Formula	Space group	System	Method	Remark	Result	measured
orthorhombic KCNS	Pbcm	-	GGA-PBEsol	doubtful: the result may have an error that comes from the set-up or the analysis	CBM effective mass 0.92 mₑ	-
tetragonal Ba₉Ge₄O	I4/m	-	optPBE-vdW	doubtful: it includes the strain energy of another functional's geometry	formation enthalpy -0.87 eV atom⁻¹	-
cubic KRbNaHoF₆	F4̄3m	-	r²SCAN	-	magnetic moment per atom 0.40 μ_B/atom	-
TaAl	Pm-3m	-	EAM (force field)	-	volume per atom 18.1 A^3/atom	-
C7H6ClN3O4S2	P1	+1.5% biaxial strain in the (001) plane, other dimensions held	r2SCAN+D3(BJ)	doubtful: the k-points may have missed a band edge, or a crossing of bands	CBM effective mass 5.29 mₑ	-
Ag2HgGeTe2S2	C2	-	r²SCAN	-	volume per atom 27.5 A^3/atom	-
AuCu3-type USn₃	-	-	PBEsol+U	not the ground state; doubtful	degree of spin polarisation around EF 47.90 %; maximum spin magnetic moment on a single atom 1.235 μB	-
monoclinic Ta₂V₄FeIr	Pm	ε_[010] = +1%, uniaxial	optPBE-vdW	-	near-Fermi-level density of states (DOS, window half-width ≈ 0.2 eV) 0.722 states/eV per atom	-
monoclinic Ag₂BiTlSe₄	C2/m	-	PET-OMat-S (machine-learned potential)	-	volume per atom 24.5 A^3/atom	-
rhombohedral PbZrO₃ (lead zirconate)	R3̄	ε_[0001] = +0.5%, uniaxial	r²SCAN	-	lattice constant a 5.559 Å; lattice parameter c 19.41 Å; ρ 6.645 g cm⁻³; mean nearest-neighbour (NN) spacing 2.134 Å; minimum first-shell coordination distance d_min of Zr 2.096 Å; first-shell Zr bond distance (max.) 2.113 Å	unstrained PbZrO3 (Pbam): density 8.3 g/cm³
Nb2CrMn3Ni6	C2/m	-	r²SCAN	-	magnetic moment per atom 1.03 μ_B/atom	-
rhombohedral IrCo₂Ni₂Al₅	R3m	-	HSEsol	-	magnetic moment per atom 0.28 μ_B/atom	-
Y2RePt3Si4	P-4m2	+3% biaxial strain in the (001) plane	DFT-LDA	-	near-Fermi-level density of states (DOS, window half-width ≈ 0.2 eV) 0.387 states/eV per atom	-
tetragonal InSe (indium monoselenide)	I4/mmm	-2% (110) biaxial strain	GGA-PBEsol	-	volume per atom 23.6 A^3/atom	-
tetragonal Fe₅BGe₂	I4/mcm	-	GGA-PBEsol	-	magnetic moment per atom 1.16 μ_B/atom	-
trigonal Ti₄S₅Te₃	P3m1	-	rev-vdW-DF2	-	near-Fermi-level density of states (DOS, window half-width ≈ 0.4 eV) 0.514 states/eV per atom	-